SiSe2 (P-4m2), sheet, 3 layers by HSE06+D3 → average distance from each atom to its closest neighbor 2.293 angstrom, thickness t measured between outermost atomic centres 15.18 angstrom, mean interlayer distance 6.139 angstrom
Ti3Cu2Ga (P4/mmm), (110) surface, 7.9 Å film by r2SCAN → average distance from each atom to its closest neighbor 2.614 angstrom, extent of the slab's atomic coordinates along the surface normal 6.181 angstrom, minimum interatomic distance 2.509 angstrom
MoRuNi, (010) film, about 8 Å thick (on the ordered crystal's own axes), with Ir for the outermost Ni by PBEsol → average distance from each atom to its closest neighbor 2.556 angstrom, thickness t measured between outermost atomic centres 6.379 angstrom, nearest-neighbour distance from a substitution site to the rest of the slab 2.552 angstrom
LaCuO3 (P21/c), (100) surface, 12.8 Å film by HSE06 → average distance from each atom to its closest neighbor 1.913 angstrom, extent of the slab's atomic coordinates along the surface normal 10.82 angstrom, minimum interatomic distance 1.797 angstrom
wolframite-type NiMoO4(001) surface, t_film = 4.9 Å by PBEsol (remark: not the ground state) → average distance from each atom to its closest neighbor 1.796 angstrom, extent of the slab's atomic coordinates along the surface normal 4.355 angstrom, minimum interatomic distance 1.767 angstrom
SbSeCl (R-3m, #166), 2D form, 3-layer slab by HSE06+D3 → average distance from each atom to its closest neighbor 2.790 angstrom, thickness t measured between outermost atomic centres 15.82 angstrom, mean interlayer distance 6.310 angstrom
TiWP2(10-10) surface (P-3m1, #164), t_film = 11.0 Å by r2SCAN → average distance from each atom to its closest neighbor 2.433 angstrom, extent of the slab's atomic coordinates along the surface normal 10.47 angstrom, minimum interatomic distance 2.343 angstrom
BeCN2, (100)-oriented film, thickness ≈ 9 Å, indices referred to the ordered cell, Ge substituted for the outermost C by PBEsol → average distance from each atom to its closest neighbor 1.442 angstrom, thickness t measured between outermost atomic centres 8.625 angstrom, nearest-neighbour distance from a substitution site to the rest of the slab 1.649 angstrom
CaRh2GeP (I4mm), (100) surface, 6.0 Å film by r2SCAN → average distance from each atom to its closest neighbor 2.470 angstrom, extent of the slab's atomic coordinates along the surface normal 4.381 angstrom, minimum interatomic distance 2.260 angstrom
Ga3As2Sb(10-10) surface (P31m, #157), t_film = 18.5 Å by r2SCAN → average distance from each atom to its closest neighbor 2.475 angstrom, extent of the slab's atomic coordinates along the surface normal 17.22 angstrom, minimum interatomic distance 2.405 angstrom
CaCo2Sb2(100) surface (I4/mmm, #139), t_film = 8.5 Å by r2SCAN → average distance from each atom to its closest neighbor 2.597 angstrom, extent of the slab's atomic coordinates along the surface normal 7.933 angstrom, minimum interatomic distance 2.490 angstrom
Sc3Cu (Pnma), (010) surface, 13.0 Å film by r2SCAN → average distance from each atom to its closest neighbor 2.586 angstrom, extent of the slab's atomic coordinates along the surface normal 11.86 angstrom, minimum interatomic distance 2.548 angstrom
MgBeSn2As4(100) surface (I-4, #82), t_film = 8.7 Å by HSE06 → average distance from each atom to its closest neighbor 2.429 angstrom, extent of the slab's atomic coordinates along the surface normal 8.589 angstrom, minimum interatomic distance 2.283 angstrom
Fe3Co2Ni(110) surface (P4mm, #99), t_film = 5.2 Å by PBEsol → average distance from each atom to its closest neighbor 2.421 angstrom, extent of the slab's atomic coordinates along the surface normal 3.592 angstrom, minimum interatomic distance 2.380 angstrom
TaMn, (110)-oriented film, ca. 13 Å thick, outermost manganese exchanged for ruthenium by PBEsol → average distance from each atom to its closest neighbor 2.609 angstrom, thickness t measured between outermost atomic centres 10.88 angstrom, nearest-neighbour distance from a substitution site to the rest of the slab 2.592 angstrom
FeCoNi2 (P-3m1), (10-10) surface, 8.5 Å film by PBEsol → average distance from each atom to its closest neighbor 2.412 angstrom, extent of the slab's atomic coordinates along the surface normal 7.562 angstrom, minimum interatomic distance 2.369 angstrom